Computed values

1. amorphous In-Zn oxide (In:Zn = 1:3), O atom (bonded to 4 Zn at 1.89 to 2.03 Å), defect-free, quenched sample 5: HSE06 on r2SCAN geometries (remark: such values missed their lab check; a learned potential made the glass) nuclear quadrupole coupling constant C_Q of ¹⁷O 2.36 MHz
2. amorphous phase of In-Ga-Zn-O with 1:3:2 cation stoichiometry, Zn atom (bonded to 4 O; 3.98 Å from the defect) at an O vacancy with one H 2.1 Å away (charge -1; as H on metal; the missing O was bonded to 1 In, 1 Ga and 1 Zn; the metals nearest to the vacant site are Zn at 1.5 Å, Ga at 1.6 Å, In at 2.4 Å, Ga at 3.1 Å and Zn at 3.3 Å): DFT-r2SCAN (remark: such values missed their lab check; a learned potential made the glass; the structure isn't a minimum in HSE06; metals trap two of the electrons, and in HSE06 such forms are almost never as stable as charge +1) nuclear quadrupole coupling constant C_Q of ⁶⁷Zn 13.0 MHz, electric field gradient asymmetry parameter 0.76
3. metathesis reaction PtH3F3 + SiH4 → PtH4F2 + SiH3F in the gas phase: ωB97X-D3(BJ) Si-F distance (new bond, second product) 1.61 Å, Si-F Mayer BO (bond formed, product 2) 1.06, Si Hirshfeld charge (product 2) 0.43 e
4. an extra Sc atom in organosilicate glass (SiCOH) with two methyl groups to three Si, charge 0, mean over cells' lowest sites: r2SCAN+rVV10 on r2SCAN geometries (remark: not checked against measurements; the glass is a bond-switching model) formation energy in the Sc-rich limit (bulk Sc reference) 0.93 eV, solution energy relative to an isolated Sc atom -3.27 eV